monoclinic SnGeSc₂Te₅ [Cm, no. 8] | GGA-PBE (remark: doubtful: the cell and its end members may not have kept one structure) | energy of mixing from Ge2Sc2Te5 and Sn2Sc2Te5 in the Cm structure 3.564 meV/atom